Computed values

| Compound | Space group | Functional | Separation of the two highest valence bands in the VBM spin channel [eV] |
|---|---|---|---|
| CdMnO2Cl | No. 11 | r2SCAN+U | 0.14 |